First-principles data

Co5Mn6Ge (Cmmm, orthorhombic) was studied in r²SCAN, where its bulk modulus equals 104 GPa. Ga2Fe3Mn3 (P-6m2, hexagonal) was studied in r²SCAN, where its bulk modulus equals 95 GPa.